Computed values

## tetragonal ordered Ba0.5Sr0.5RhGe (P4mm, no. 99)
r2SCAN+rVV10 results
mean Bader charge (Ba): 1.05 e
mean Bader charge (Sr): 1.14 e
mean Bader charge (Rh): -0.61 e
mean Bader charge (Ge): -0.48 e

## ScCl (R-3m)
r2SCAN+rVV10 results
site moments (Sc): 0.39 μB

## orthorhombic LaCo5P2 (Immm, no. 71)
r2SCAN results
log moment slope with log volume: 8.86
hydrostatic bulk modulus: 131 GPa

## orthorhombic Mg2AgAl (Cmcm, no. 63)
r2SCAN results
interband ε2 (0.5 eV): 99
interband ε2 (0.75 eV): 81
interband ε2 (1 eV): 68
interband ε2 (1.25 eV): 52
interband ε2 (1.5 eV): 36
interband ε2 (2 eV): 27